When substitutional In on the Sb site (InSb) in hexagonal Zr$_{5}$Sb$_{3}$As in No. 193 (sublattice concentration 1/12) is calculated with PET-OMat-S (machine-learned potential), the substitution energy E$_{sub}$ is 0.43 eV. We ran HSE on tetragonal Ca$_{2}$Mg$_{3}$Y in No. 123 and found that its electronic DOS in a window of about ±0.4 eV centered on the Fermi energy is 0.744 states/eV per atom. When rock-salt ThN(001) (12.8 Å slab) is calculated with HSE, the calculated energy gap is 0.00 eV. When monoclinic Pd$_{3}$InSn(100) in No. 12 (9.7 Å slab) is calculated with HSE (remark: doubtful), the electronic DOS in a window of about ±0.2 eV centered on the Fermi energy is 0.335 states/eV per atom. We ran r²SCAN on substitutional H on the O site (HO) (site 1 of 3) in rhombohedral Mg$_{5}$ZnO$_{6}$ in No. 155 (sublattice concentration 1/24) and found that its unit-cell edge length a is 6.063 Å, its lattice parameter c is 12.67 Å, its mean distance between the dopant and its 5 nearest neighbours is 2.174 Å and its lattice volume change on a per-atom basis is 1.460 %. When a neutral Nb vacancy defect (Va$_{\mathrm{Nb}}$) (site 2 of 3) in rhombohedral Nb$_{3}$WVC$_{5}$ in No. 160 (40-atom supercell) is calculated with HSE, the electronic DOS in a window of about ±0.4 eV centered on the Fermi energy is 0.308 states/eV per atom. We ran r²SCAN on orthorhombic BiVO$_{4}$(010) (17.8 Å slab) and found that its electron affinity (EA) is 4.85 eV. When a neutral Nb vacancy defect (VNb) (site 2 of 3) in tetragonal Nb$_{5}$W$_{2}$ in No. 139 (W-rich case, periodic cell with 35 atoms) is calculated with r²SCAN, the formation energy E$_{f}$ is 3.97 eV. We ran PET-OMat-S (machine-learned potential) on a neutral In vacancy defect (VIn) in orthorhombic InMnTiS$_{3}$ in No. 63 (36-atom cell, chemical potentials of the pure elements) (remark: not the ground state) and found that its formation energy E$_{f}$ is 0.16 eV. When monoclinic ordered ZrS$_{0.2}$Se$_{1.8}$ in No. 8 is calculated with PET-MAD-S 1.6+D3(BJ) (machine-learned potential), the VRH shear modulus G is 23.26 GPa, the isotropic Young's modulus in the Voigt–Reuss–Hill (VRH) scheme is 57.43 GPa, the highest Γ-point phonon frequency of the simulation cell is 296.2 cm^-1 and the isotropic Poisson ratio (VRH) is 0.235. We ran HSE on rhombohedral HgZn$_{2}$S$_{3}$(11$\bar{2}$0) in No. 160 (3.9 Å slab) and found that its VBM depth below vacuum is 6.64 eV. When substitutional Cu on the Cd site (CuCd) (site 3 of 4) in monoclinic MgCd$_{4}$Zn$_{3}$S$_{8}$ in No. 8 (12.5% Cu doping) is calculated with r2SCAN+D3(BJ)-ATM (remark: doubtful: the moment doesn't fit the electron count, so bands are partly filled on this k-mesh), the calculated largest spacing between adjacent energy levels near the Fermi level is 1.632 eV and the calculated HOMO-LUMO energy gap ΔE$_{HL}$ is 0.000 eV.